First-principles data

compound & symmetry & case & method & direction-averaged hole mass from HSE06 [m_0] \\
\hline
ScAlCO & P3m1 & carriers: holes & HSE06 with spin-orbit coupling where it matters, averaged at 300 K, over all directions & 0.80 \\